Relaxed structures from a DFT study of these cases:
- a Si vacancy with N in place of C beside it near the interface of SiO2 on the polar faces of 4H-SiC
- a Si vacancy near the interface of SiO2 on the polar faces of 4H-SiC

They can include metastable forms and reference structures, such as a clean host or a free molecule. Learned potentials proposed many of the starting structures, and made any amorphous part.

A periodic cell (C90H8NO63Si119, charge +2, net moment 1 μB), relaxed in HSE06:
281
Lattice="11.0972 0 0 -0.4268 11.089 0 -0.8096 0.6209 25.9901" pbc="T T T"
C 4.057 4.63 0.513
C 3.166 7.62 0.638
C 7.962 1.042 0.742
C 4.931 1.63 0.659
C 0.967 5.295 0.733
C 6.153 6.859 0.713
C 8.272 9.026 0.714
C 10.848 0.108 0.781
C 1.884 2.376 0.773
C 10.011 3.046 0.805
C 7.029 3.885 0.79
C 9.182 6.062 0.816
C 0.18 8.285 0.818
C 5.303 9.813 0.792
C 2.316 10.556 0.771
Si 3.625 2.893 1.235
Si 2.749 5.847 1.172
Si 5.733 5.125 1.295
Si 4.874 8.082 1.333
Si 1.893 8.814 1.347
Si 7.033 10.323 1.273
Si 1.457 0.656 1.387
Si 6.594 2.171 1.355
Si 0.603 3.574 1.391
Si 8.735 4.314 1.396
Si -0.229 6.579 1.442
Si 7.851 7.316 1.352
Si 9.978 9.495 1.383
Si 4.032 11.04 1.364
Si 9.631 1.359 1.507
C 2.747 5.837 3.132
C 6.592 2.146 3.246
C 3.617 2.892 3.169
C 5.724 5.106 3.203
C 7.873 7.313 3.241
C 4.875 8.069 3.223
C 1.901 8.799 3.241
C 7.033 10.309 3.199
C 4.033 11.032 3.248
C 1.466 0.661 3.272
C 9.6 1.382 3.346
C 0.616 3.602 3.274
C 8.732 4.351 3.274
C -0.225 6.565 3.3
C 9.996 9.515 3.271
Si 5.306 3.38 3.837
Si 2.339 4.118 3.815
Si 7.434 5.588 3.849
Si 4.445 6.338 3.815
Si 1.493 7.065 3.846
Si 6.591 8.569 3.826
Si 6.169 0.424 3.857
Si 3.182 1.173 3.852
Si 0.209 1.889 3.922
Si 8.296 2.627 3.89
Si 10.442 4.837 3.891
Si 9.578 7.797 3.886
Si 3.603 9.304 3.856
Si 0.615 10.019 3.878
Si 8.724 10.745 3.899
C 5.308 3.372 5.745
C 2.341 4.116 5.734
C 7.437 5.589 5.75
C 4.45 6.344 5.731
C 6.59 8.565 5.733
C 6.168 0.412 5.758
C 3.181 1.165 5.763
C 0.2 1.889 5.803
C 8.295 2.626 5.779
C 10.44 4.841 5.778
C 1.488 7.064 5.752
C 9.58 7.799 5.779
C 3.602 9.303 5.757
C 0.617 10.02 5.782
C 8.723 10.748 5.788
Si 5.722 5.102 6.338
Si 7.857 7.321 6.345
Si 4.885 8.077 6.341
Si 1.48 0.659 6.396
Si 9.578 1.389 6.381
Si 6.583 2.132 6.37
Si 3.609 2.883 6.374
Si 0.639 3.621 6.373
Si 8.724 4.355 6.366
Si 2.758 5.833 6.36
Si -0.223 6.569 6.366
Si 1.905 8.789 6.37
Si 10.007 9.522 6.395
Si 7.014 10.275 6.386
Si 4.036 11.023 6.377
C 5.712 5.102 8.236
C 7.846 7.328 8.241
C 1.48 0.655 8.298
C 9.579 1.387 8.263
C 6.579 2.124 8.266
C 3.608 2.873 8.284
C 0.645 3.622 8.263
C 8.726 4.355 8.259
C 2.756 5.828 8.272
C -0.222 6.573 8.258
C 4.89 8.094 8.255
C 1.909 8.784 8.281
C 10.009 9.521 8.294
C 7.017 10.282 8.292
C 4.035 11.019 8.287
Si 10.04 3.102 8.844
Si 6.987 3.857 8.822
Si 9.146 6.112 8.823
Si 6.134 6.83 8.809
Si 3.206 7.552 8.833
Si 7.878 0.922 8.913
Si 4.881 1.65 8.932
Si 1.906 2.388 8.916
Si 4.022 4.588 8.898
Si 1.047 5.34 8.898
Si 0.202 8.288 8.895
Si 8.287 9.04 8.89
Si 5.319 9.818 8.925
Si 2.339 10.511 8.897
Si -0.666 11.257 8.9
C 10.051 3.099 10.712
C 6.969 3.867 10.683
C 9.099 6.142 10.684
N 5.366 9.986 10.72
C 7.886 0.933 10.837
C 1.903 2.385 10.83
C 4.016 4.567 10.823
C 1.047 5.349 10.823
C 5.966 6.886 10.755
C 3.381 7.523 10.784
C 0.241 8.276 10.8
C 8.251 9.038 10.795
C 2.378 10.486 10.795
C -0.665 11.255 10.798
C 4.878 1.646 10.876
Si 8.724 4.356 11.093
C 4.733 7.425 11.183
Si 1.483 0.645 11.395
Si 5.723 5.039 11.399
Si -0.283 6.561 11.4
Si 7.8 7.321 11.405
Si 1.965 8.78 11.427
Si 10.014 9.526 11.386
Si 6.977 10.291 11.404
Si 4.074 10.976 11.432
Si 9.595 1.423 11.454
Si 6.601 2.167 11.453
Si 3.589 2.865 11.502
Si 0.604 3.606 11.458
Si 2.763 5.777 11.472
C 8.734 4.325 12.818
C 1.48 0.654 13.251
C 5.812 5.112 13.264
C -0.309 6.523 13.301
C 7.834 7.253 13.295
C 1.912 8.764 13.3
C 10.008 9.533 13.255
C 6.954 10.234 13.308
C 9.576 1.431 13.432
C 6.612 2.185 13.387
C 0.569 3.62 13.411
C 2.806 5.887 13.362
C 4.052 10.93 13.374
C 3.583 2.906 13.47
Si 7.639 5.409 13.805
Si 8.356 2.867 13.883
Si 10.188 4.774 13.852
Si 4.588 6.352 13.946
Si 1.401 7.053 13.91
Si 9.569 7.806 13.854
Si 0.606 10.039 13.882
Si 8.712 10.747 13.92
Si 6.169 0.435 13.984
Si 3.156 1.123 13.954
Si 0.228 1.856 13.995
Si 5.337 3.422 13.98
Si 6.637 8.499 14.045
Si 2.252 4.188 14.063
Si 3.487 9.278 14.135
C 8.716 4.392 15.141
H 1.257 7.137 15.356
O 9.511 7.928 15.475
O 0.665 10.188 15.519
O 8.713 10.491 15.542
O 6.05 0.439 15.587
O 2.971 0.951 15.573
O 0.461 1.642 15.641
O 5.514 3.67 15.591
O 4.817 6.202 15.559
O 6.984 8.555 15.645
O 1.985 4.498 15.658
O 3.327 8.946 15.705
Si 1.535 0.515 16.228
H 8.697 4.432 16.226
Si 8.494 8.999 16.165
Si 5.191 4.942 16.545
H 10.424 1.831 17.13
Si 2.384 5.132 17.114
O 2.425 6.749 17.082
Si 6.219 0.745 17.164
Si 3.064 8.23 17.19
O 7.458 1.759 17.319
O 3.872 4.589 17.391
O 4.885 1.463 17.741
O 6.27 5.304 17.669
O 8.779 8.948 17.716
O 4.53 8.172 17.827
O 1.229 11.474 17.818
O 6.057 10.389 17.852
O 10.016 1.54 17.951
O 2.058 9.089 18.096
O 1.495 4.577 18.33
Si 8.605 2.154 18.397
O 8.708 3.778 18.496
O 8.949 6.476 18.707
Si 5.579 9.068 18.666
Si 8.4 7.98 18.963
O 6.789 8.075 19.044
Si 1.465 10.324 18.974
Si 4.552 2.218 19.146
O 2.993 2.612 19.261
Si 5.887 5.04 19.274
O 5.487 3.486 19.391
Si 8.706 5.066 19.487
Si 1.883 3.703 19.665
H 4.834 5.932 19.747
O 0.054 10.034 19.673
O 8.168 1.454 19.783
O 4.859 9.565 20
O 7.235 5.222 20.142
O 0.536 2.988 20.196
O 2.511 10.666 20.172
O 4.962 1.165 20.284
O 9.054 8.585 20.286
O 9.807 4.842 20.631
Si 4.059 10.774 20.69
Si 10.086 9.691 20.845
O 2.436 4.661 20.871
Si 8.667 1.165 21.291
Si -0.505 3.588 21.299
O 9.235 10.975 21.324
O 9.538 2.462 21.734
O 1.054 6.697 21.764
O -0.231 9.016 22.088
O 7.343 0.942 22.212
Si 1.658 5.248 22.178
O 4.519 10.688 22.233
O 0.422 4.212 22.488
Si 0.198 7.629 22.773
Si 5.627 11.532 23.08
O 9.975 6.785 23.224
O 2.539 5.501 23.509
O 5.227 1.572 23.852
O 8.83 4.458 24.13
O 1.148 7.91 24.058
O 4.113 3.698 24.242
O 9.755 2.028 24.338
O 5.079 5.989 24.33
O 3.935 8.182 24.288
O 6.677 8.244 24.304
O 6.168 10.652 24.308
O 2.625 1.579 24.384
O 2.38 10.113 24.351
O 8.713 10.371 24.36
O -0.002 11.246 24.354
Si 9.59 5.873 24.491
Si 3.68 5.173 24.612
Si 4.076 2.203 24.762
Si 5.318 7.512 24.833
Si 2.44 8.559 24.776
Si 7.316 9.67 24.847
Si 1.498 11.319 24.916
Si 9.63 11.625 24.904
Si 8.795 3.118 25.067
O -0.101 5.659 25.315
O 7.446 2.139 25.36
O 8.556 6.761 25.377
H 0.991 3.004 25.669
H 6.251 4.495 25.686
H -0.651 8.86 25.713
H 4.464 10.445 25.689

A periodic cell (C90H8NO63Si119, charge +1), relaxed in HSE06:
281
Lattice="11.0972 0 0 -0.4268 11.089 0 -0.8096 0.6209 25.9901" pbc="T T T"
C 4.054 4.624 0.522
C 3.166 7.612 0.649
C 4.93 1.625 0.67
C 0.967 5.287 0.743
C 6.152 6.851 0.722
C 8.27 9.02 0.718
C 10.849 0.1 0.788
C 7.963 1.035 0.751
C 1.884 2.367 0.783
C 10.012 3.038 0.813
C 7.029 3.878 0.798
C 9.182 6.055 0.822
C 0.18 8.276 0.826
C 5.304 9.806 0.798
C 2.316 10.547 0.78
Si 3.624 2.887 1.249
Si 2.748 5.84 1.188
Si 5.731 5.117 1.307
Si 4.874 8.074 1.346
Si 7.033 10.315 1.286
Si 1.457 0.646 1.399
Si 6.594 2.163 1.367
Si 0.604 3.565 1.403
Si 8.735 4.306 1.406
Si 7.851 7.309 1.361
Si 1.892 8.805 1.36
Si 9.978 9.486 1.393
Si 4.032 11.031 1.375
Si 9.632 1.351 1.517
Si -0.229 6.571 1.454
C 2.747 5.828 3.143
C 3.617 2.883 3.179
C 5.722 5.098 3.212
C 7.872 7.304 3.248
C 4.874 8.059 3.232
C 7.033 10.298 3.206
C 1.466 0.649 3.28
C 6.592 2.136 3.254
C 0.617 3.592 3.283
C 8.732 4.342 3.28
C -0.226 6.556 3.309
C 1.901 8.789 3.25
C 9.996 9.504 3.278
C 4.033 11.021 3.255
C 9.6 1.371 3.353
Si 2.339 4.11 3.831
Si 4.444 6.329 3.833
Si 6.589 8.558 3.841
Si 6.169 0.413 3.869
Si 3.182 1.162 3.865
Si 0.209 1.877 3.933
Si 8.296 2.617 3.9
Si 5.306 3.372 3.851
Si 10.442 4.827 3.902
Si 7.433 5.579 3.862
Si 1.492 7.055 3.863
Si 9.575 7.787 3.9
Si 3.602 9.293 3.872
Si 0.615 10.007 3.893
Si 8.723 10.733 3.911
C 2.341 4.107 5.745
C 4.449 6.335 5.745
C 6.588 8.552 5.743
C 6.167 0.398 5.764
C 3.181 1.152 5.769
C 0.201 1.875 5.809
C 8.295 2.613 5.783
C 5.308 3.363 5.754
C 10.439 4.829 5.783
C 7.435 5.577 5.758
C 1.486 7.052 5.763
C 9.574 7.785 5.789
C 3.601 9.29 5.768
C 0.618 10.004 5.794
C 8.723 10.734 5.796
Si 1.48 0.644 6.409
Si 9.578 1.376 6.391
Si 6.582 2.118 6.378
Si 3.608 2.87 6.386
Si 0.638 3.607 6.383
Si 8.724 4.343 6.375
Si 5.721 5.095 6.361
Si 2.758 5.826 6.386
Si -0.226 6.558 6.38
Si 7.85 7.308 6.369
Si 4.883 8.066 6.369
Si 1.907 8.773 6.397
Si 10.006 9.507 6.412
Si 7.013 10.261 6.401
Si 4.035 11.009 6.393
C 1.479 0.637 8.305
C 9.579 1.37 8.266
C 6.577 2.107 8.263
C 3.605 2.857 8.285
C 0.644 3.604 8.263
C 8.727 4.341 8.258
C 5.71 5.096 8.253
C 2.755 5.823 8.292
C -0.229 6.56 8.264
C 7.833 7.312 8.257
C 4.89 8.089 8.271
C 1.915 8.763 8.301
C 10.008 9.502 8.305
C 7.017 10.266 8.3
C 4.034 11.004 8.295
Si 10.038 3.086 8.848
Si 6.987 3.839 8.819
Si 9.136 6.101 8.836
Si 7.877 0.905 8.92
Si 4.879 1.635 8.94
Si 1.904 2.37 8.924
Si 4.017 4.571 8.91
Si 1.039 5.324 8.905
Si 6.115 6.831 8.876
Si 3.226 7.544 8.905
Si 0.206 8.271 8.914
Si 8.284 9.02 8.908
Si 5.319 9.806 8.949
Si 2.339 10.49 8.915
Si -0.667 11.238 8.912
C 10.047 3.075 10.71
C 6.982 3.823 10.664
C 9.086 6.125 10.692
N 5.372 9.989 10.727
C 7.89 0.912 10.836
C 1.896 2.358 10.832
C 4.005 4.534 10.817
C 1.017 5.316 10.812
C 5.946 6.843 10.8
C 3.388 7.474 10.838
C 0.243 8.253 10.814
C 8.244 9.009 10.808
C 2.38 10.456 10.806
C -0.667 11.23 10.804
C 4.875 1.631 10.874
Si 8.722 4.334 11.091
Si 1.483 0.617 11.404
Si 5.739 4.995 11.373
Si -0.297 6.54 11.406
Si 7.766 7.287 11.431
Si 10.013 9.5 11.399
Si 6.979 10.275 11.411
Si 4.076 10.964 11.44
Si 9.594 1.404 11.455
Si 6.603 2.144 11.45
Si 3.583 2.847 11.502
Si 0.595 3.582 11.459
Si 2.727 5.748 11.457
C 4.69 7.206 11.479
Si 1.984 8.735 11.455
C 8.735 4.317 12.813
C 5.827 5.057 13.21
C 1.481 0.638 13.258
C 2.762 5.85 13.326
C -0.324 6.516 13.304
C 7.803 7.255 13.324
C 1.943 8.753 13.323
C 10.016 9.52 13.266
C 6.971 10.244 13.31
C 9.579 1.425 13.425
C 6.614 2.178 13.38
C 0.562 3.604 13.409
C 4.056 10.94 13.37
C 3.575 2.897 13.465
Si 4.581 6.387 13.634
Si 7.621 5.397 13.792
Si 8.352 2.859 13.874
Si 10.183 4.765 13.85
Si 1.403 7.039 13.897
Si 9.55 7.798 13.863
Si 0.628 10.017 13.894
Si 8.72 10.745 13.915
Si 6.175 0.439 13.965
Si 3.162 1.115 13.95
Si 0.227 1.845 13.989
Si 5.333 3.424 13.954
Si 2.244 4.186 14.052
Si 6.588 8.538 14.071
Si 3.588 9.245 14.134
C 8.704 4.378 15.132
O 4.828 6.295 15.325
H 1.248 7.112 15.341
O 9.506 7.932 15.488
O 0.665 10.187 15.533
O 8.729 10.508 15.542
O 6.066 0.446 15.572
O 2.965 0.967 15.573
O 0.447 1.638 15.64
O 5.5 3.726 15.557
O 1.958 4.516 15.649
O 6.984 8.59 15.667
O 3.331 9.03 15.726
Si 1.534 0.521 16.221
H 8.679 4.417 16.216
Si 8.498 9.019 16.163
Si 5.188 5.092 16.386
Si 6.219 0.753 17.142
H 10.404 1.8 17.107
Si 2.388 5.207 17.066
O 2.4 6.824 17.052
Si 3.072 8.289 17.175
O 7.442 1.784 17.322
O 3.902 4.739 17.297
O 6.272 5.436 17.533
O 4.866 1.439 17.713
O 8.789 8.983 17.719
O 4.536 8.192 17.83
O 6.081 10.408 17.84
O 1.217 11.504 17.818
O 10.004 1.553 17.947
O 2.088 9.132 18.128
O 1.534 4.656 18.314
Si 8.598 2.178 18.385
O 8.713 3.803 18.473
O 8.968 6.51 18.694
Si 5.587 9.098 18.656
Si 8.409 8.011 18.955
Si 1.479 10.371 18.978
Si 4.566 2.264 19.082
Si 5.874 5.106 19.119
O 6.798 8.112 19.057
O 3.012 2.679 19.22
O 5.512 3.537 19.222
Si 8.69 5.096 19.454
Si 1.904 3.767 19.634
H 4.808 5.963 19.625
O 0.079 10.065 19.701
O 8.173 1.496 19.788
O 7.195 5.272 20.042
O 4.864 9.634 19.978
O 0.544 3.062 20.153
O 2.523 10.754 20.169
O 4.98 1.252 20.263
O 9.072 8.602 20.283
O 9.758 4.861 20.633
Si 4.077 10.855 20.663
Si -1.002 9.71 20.85
O 2.454 4.698 20.866
Si 8.682 1.194 21.288
Si -0.503 3.626 21.27
O 9.231 10.99 21.323
O 9.579 2.473 21.727
O 1.059 6.725 21.766
O -0.243 9.03 22.106
O 7.365 0.987 22.226
Si 1.667 5.274 22.17
O 4.532 10.756 22.209
O 0.425 4.244 22.464
Si 0.194 7.642 22.781
Si 5.645 11.563 23.081
O 9.978 6.784 23.232
O 2.54 5.515 23.51
O 5.246 1.587 23.881
O 8.838 4.452 24.137
O 1.14 7.913 24.071
O 4.087 3.694 24.245
O 9.76 2.021 24.344
O 5.077 5.981 24.339
O 3.932 8.171 24.296
O 6.673 8.239 24.313
O 6.174 10.646 24.287
O 2.633 1.566 24.391
O 2.385 10.105 24.36
O 8.714 10.365 24.367
O 0.001 11.239 24.362
Si 9.595 5.868 24.499
Si 3.672 5.173 24.62
Si 4.076 2.201 24.776
Si 5.316 7.504 24.844
Si 2.439 8.552 24.788
Si 7.313 9.667 24.85
Si 1.501 11.309 24.927
Si 9.633 11.618 24.913
Si 8.802 3.111 25.076
O -0.097 5.655 25.323
O 7.456 2.128 25.369
O 8.557 6.753 25.383
H 0.992 2.995 25.678
H 6.249 4.487 25.694
H -0.65 8.851 25.722
H 4.467 10.437 25.695

A periodic cell (C90H8NO63Si119, charge +1), relaxed in HSE06:
281
Lattice="11.0972 0 0 -0.4268 11.089 0 -0.8096 0.6209 25.9901" pbc="T T T"
C 4.054 4.624 0.522
C 3.166 7.612 0.649
C 4.93 1.625 0.67
C 0.967 5.287 0.743
C 6.152 6.851 0.722
C 8.27 9.02 0.718
C 10.848 0.1 0.788
C 7.962 1.034 0.751
C 1.884 2.367 0.783
C 10.012 3.038 0.813
C 7.028 3.878 0.799
C 9.182 6.055 0.823
C 0.179 8.276 0.827
C 5.304 9.805 0.798
C 2.316 10.546 0.78
Si 3.624 2.886 1.25
Si 2.748 5.84 1.188
Si 5.731 5.117 1.308
Si 4.873 8.074 1.347
Si 7.033 10.315 1.286
Si 1.457 0.646 1.399
Si 6.594 2.163 1.367
Si 0.604 3.565 1.404
Si 8.734 4.306 1.406
Si 7.851 7.309 1.361
Si 1.892 8.805 1.361
Si 9.978 9.486 1.393
Si 4.032 11.031 1.375
Si 9.631 1.351 1.517
Si -0.23 6.571 1.454
C 2.747 5.828 3.143
C 3.616 2.883 3.179
C 5.722 5.097 3.212
C 7.871 7.303 3.248
C 4.874 8.059 3.233
C 7.032 10.298 3.207
C 1.465 0.649 3.28
C 6.591 2.136 3.254
C 0.616 3.592 3.283
C 8.731 4.342 3.28
C -0.226 6.555 3.309
C 1.901 8.788 3.251
C 9.995 9.504 3.279
C 4.032 11.021 3.256
C 9.599 1.371 3.353
Si 2.338 4.11 3.831
Si 4.444 6.329 3.833
Si 6.589 8.558 3.841
Si 6.168 0.412 3.869
Si 3.182 1.161 3.865
Si 0.209 1.877 3.933
Si 8.295 2.617 3.9
Si 5.305 3.371 3.851
Si 10.441 4.827 3.903
Si 7.432 5.579 3.862
Si 1.492 7.055 3.863
Si 9.575 7.786 3.901
Si 3.602 9.293 3.872
Si 0.614 10.006 3.894
Si 8.723 10.733 3.912
C 2.341 4.107 5.745
C 4.448 6.334 5.745
C 6.587 8.552 5.743
C 6.167 0.398 5.764
C 3.18 1.151 5.77
C 0.2 1.875 5.809
C 8.294 2.613 5.784
C 5.308 3.363 5.755
C 10.439 4.829 5.783
C 7.434 5.577 5.758
C 1.485 7.052 5.763
C 9.574 7.785 5.789
C 3.6 9.29 5.768
C 0.617 10.003 5.795
C 8.723 10.734 5.796
Si 1.48 0.643 6.41
Si 9.577 1.375 6.391
Si 6.582 2.118 6.378
Si 3.607 2.87 6.386
Si 0.638 3.607 6.383
Si 8.724 4.343 6.375
Si 5.72 5.095 6.362
Si 2.757 5.825 6.386
Si -0.226 6.557 6.38
Si 7.85 7.308 6.369
Si 4.883 8.066 6.369
Si 1.907 8.773 6.397
Si 10.005 9.506 6.412
Si 7.013 10.261 6.401
Si 4.034 11.008 6.393
C 1.479 0.636 8.305
C 9.579 1.37 8.267
C 6.577 2.106 8.263
C 3.604 2.856 8.285
C 0.643 3.604 8.263
C 8.726 4.341 8.258
C 5.71 5.096 8.253
C 2.754 5.822 8.292
C -0.229 6.559 8.264
C 7.833 7.312 8.257
C 4.89 8.089 8.272
C 1.915 8.762 8.301
C 10.008 9.502 8.305
C 7.017 10.266 8.3
C 4.034 11.004 8.295
Si 10.038 3.086 8.849
Si 6.987 3.839 8.819
Si 9.136 6.101 8.836
Si 7.877 0.905 8.92
Si 4.878 1.635 8.94
Si 1.904 2.37 8.924
Si 4.016 4.57 8.911
Si 1.039 5.323 8.905
Si 6.115 6.831 8.876
Si 3.226 7.544 8.905
Si 0.206 8.271 8.914
Si 8.284 9.02 8.909
Si 5.319 9.805 8.949
Si 2.339 10.49 8.915
Si -0.667 11.237 8.912
C 10.047 3.075 10.71
C 6.981 3.823 10.664
C 9.085 6.125 10.692
N 5.371 9.989 10.727
C 7.889 0.911 10.836
C 1.896 2.358 10.832
C 4.004 4.534 10.817
C 1.016 5.316 10.812
C 5.945 6.842 10.8
C 3.388 7.474 10.838
C 0.243 8.253 10.814
C 8.244 9.009 10.808
C 2.38 10.455 10.806
C -0.668 11.23 10.804
C 4.875 1.631 10.874
Si 8.721 4.334 11.091
Si 1.483 0.616 11.404
Si 6.603 2.144 11.45
Si 5.739 4.994 11.373
Si -0.298 6.54 11.406
Si 7.765 7.287 11.431
Si 10.013 9.499 11.399
Si 6.979 10.275 11.411
Si 4.076 10.964 11.44
Si 9.593 1.403 11.455
Si 3.582 2.846 11.502
Si 0.595 3.582 11.459
Si 2.727 5.747 11.458
C 4.689 7.204 11.479
Si 1.983 8.735 11.455
C 8.735 4.317 12.813
C 5.826 5.056 13.21
C 1.481 0.638 13.258
C 2.761 5.849 13.326
C -0.325 6.516 13.304
C 7.803 7.255 13.323
C 1.943 8.753 13.324
C 10.016 9.52 13.266
C 6.971 10.243 13.31
C 9.578 1.424 13.425
C 6.613 2.178 13.38
C 0.562 3.604 13.409
C 4.056 10.939 13.37
C 3.575 2.897 13.464
Si 4.581 6.388 13.633
Si 7.621 5.396 13.792
Si 8.352 2.858 13.874
Si 10.182 4.765 13.85
Si 1.402 7.039 13.897
Si 9.549 7.797 13.863
Si 0.628 10.017 13.894
Si 8.72 10.745 13.914
Si 6.175 0.438 13.964
Si 3.162 1.115 13.95
Si 0.227 1.845 13.989
Si 5.333 3.423 13.954
Si 2.244 4.186 14.052
Si 6.586 8.538 14.071
Si 3.588 9.244 14.133
C 8.703 4.377 15.132
O 4.83 6.296 15.324
H 1.244 7.111 15.341
O 9.504 7.931 15.487
O 0.665 10.186 15.533
O 8.728 10.508 15.542
O 6.066 0.446 15.571
O 2.965 0.967 15.573
O 0.447 1.638 15.64
O 5.499 3.727 15.557
O 1.96 4.516 15.649
O 6.982 8.59 15.666
O 3.334 9.031 15.725
Si 1.533 0.521 16.221
H 8.677 4.415 16.216
Si 8.497 9.018 16.162
Si 5.189 5.093 16.385
O 2.4 6.826 17.05
Si 6.22 0.752 17.141
H 10.403 1.799 17.107
Si 2.388 5.209 17.065
Si 3.073 8.29 17.174
O 7.441 1.784 17.322
O 3.903 4.743 17.297
O 6.273 5.438 17.531
O 4.865 1.436 17.713
O 8.788 8.983 17.718
O 4.536 8.191 17.83
O 6.083 10.406 17.837
O 1.217 11.505 17.818
O 10.003 1.55 17.946
O 2.09 9.134 18.127
O 1.535 4.658 18.314
Si 8.598 2.177 18.384
O 8.715 3.802 18.471
O 8.969 6.509 18.693
Si 5.588 9.097 18.655
Si 8.41 8.009 18.954
Si 1.48 10.371 18.977
Si 4.566 2.264 19.081
Si 5.875 5.106 19.116
O 6.798 8.111 19.057
O 3.013 2.68 19.217
O 5.514 3.537 19.217
Si 8.69 5.095 19.453
Si 1.905 3.768 19.633
H 4.809 5.963 19.623
O 0.08 10.064 19.701
O 8.172 1.497 19.788
O 7.196 5.271 20.04
O 4.865 9.636 19.976
O 0.545 3.062 20.152
O 2.524 10.754 20.168
O 4.98 1.254 20.264
O 9.074 8.6 20.282
O 9.758 4.86 20.631
Si 4.078 10.856 20.661
Si -1.002 9.709 20.849
O 2.455 4.698 20.866
Si 8.682 1.193 21.287
Si -0.502 3.626 21.269
O 9.23 10.988 21.32
O 9.58 2.472 21.726
O 1.059 6.725 21.767
O -0.243 9.03 22.106
O 7.365 0.987 22.226
Si 1.668 5.274 22.17
O 4.533 10.756 22.207
O 0.425 4.243 22.463
Si 0.194 7.641 22.781
Si 5.645 11.563 23.081
O 9.978 6.784 23.232
O 2.54 5.515 23.51
O 5.246 1.586 23.88
O 8.838 4.451 24.138
O 1.14 7.913 24.071
O 4.087 3.694 24.246
O 9.76 2.021 24.344
O 5.077 5.98 24.34
O 3.932 8.17 24.297
O 6.673 8.239 24.313
O 6.173 10.646 24.287
O 2.632 1.565 24.391
O 2.385 10.105 24.361
O 8.714 10.365 24.368
O 0.001 11.238 24.363
Si 9.595 5.868 24.499
Si 3.672 5.173 24.621
Si 4.076 2.201 24.776
Si 5.316 7.503 24.844
Si 2.438 8.552 24.789
Si 7.313 9.667 24.851
Si 1.501 11.309 24.927
Si 9.633 11.618 24.913
Si 8.802 3.111 25.076
O -0.097 5.655 25.323
O 7.455 2.128 25.369
O 8.557 6.753 25.383
H 0.992 2.994 25.679
H 6.249 4.487 25.694
H -0.65 8.851 25.722
H 4.466 10.436 25.696
